Computed values

Calculations on Si substituting for C in alpha-Ta2C (P-3m1) (1 in 9) with r2SCAN meta-GGA yield a lattice parameter a of 3.148 angstrom, a c-axis length of 4.977 angstrom, an average distance from the dopant site to its 6 nearest neighbors of 2.351 angstrom and a per-atom volume change ΔV/V0 of 3.181 %.
With DFT (PBEsol), we obtain for a (100)-oriented slab of CaPtAl (≈7-Å-thick layer) a lattice parameter a of 4.282 angstrom, a cell length b of 7.730 angstrom, a ⟨dNN⟩ of 2.619 angstrom and a thickness between the outermost atoms of 5.999 angstrom.
Calculations on LaTiPt₂Zn (I4̄m2, #119) with r2SCAN meta-GGA yield a lattice parameter a of 4.066 angstrom, a c-axis length of 12.00 angstrom, a D_calc of 10.75 g/cm3, a ⟨dNN⟩ of 2.720 angstrom and a min. internuclear distance of 2.603 angstrom.
With r2SCAN meta-GGA, we obtain for AuCuIn (I4mm, #107) a lattice parameter a of 3.464 angstrom, a c-axis length of 8.539 angstrom, a D_calc of 12.17 g/cm3, a ⟨dNN⟩ of 2.773 angstrom and a min. internuclear distance of 2.766 angstrom.
With r2SCAN meta-GGA, we obtain for V₅Se₂S₂ (C2/m, #12) a lattice parameter a of 12.71 angstrom, a cell length b of 3.245 angstrom and a c-axis length of 8.879 angstrom.
Calculations on Co substituting for Fe in Hf2FeIn (P4/mmm) (12.5% Co) with DFT (PBEsol) yield a lattice parameter a of 3.026 angstrom, a c-axis length of 7.891 angstrom, an average distance from the dopant site to its 8 nearest neighbors of 2.684 angstrom and a per-atom volume change ΔV/V0 of 0.095 %.
Calculations on HfTi₂VO₈ (Cm, #8) with HSE06 hybrid DFT yield a lattice parameter a of 12.32 angstrom, a cell length b of 3.826 angstrom and a c-axis length of 6.566 angstrom.
Calculations on ordered Cu₂ZnSiTe₀.₅Se₃.₅ (P1, #1) (near pair) with HSE06 hybrid DFT yield a lattice parameter a of 9.501 angstrom, a cell length b of 9.510 angstrom, a c-axis length of 10.23 angstrom and a minimum Te–Te separation of 3.858 angstrom.